| Formula | System | Functional | Working capacity [mmol/g] |
|---|---|---|---|
| ATO-framework SiO₂ at T = 230 K and P = 3.5 bar | 10% Kr in Ar, emptied to 0.02 bar | VASP (rev-vdW-DF2) | 0.143 |